Calculations on a pair made of O-site F and Hf-site Ca in m-hafnium oxide (charge 0, spin 1/2, on the O site with 3 Hf at a mean 2.08 Å, about C1 symmetry, nucleus: Hf with 7 O at 2.04 to 2.26 Å, 4.01 Å from the atom with the most spin) with r2SCAN on HSE06 geometries (remark: this charge is never the stable one; the isotropic part lacks core polarization) yield an A_iso(¹⁷⁷Hf) of 5.93 MHz and a ¹⁷⁷Hf anisotropic hyperfine parameter b (A∥ = a + 2b) of 3.64 MHz.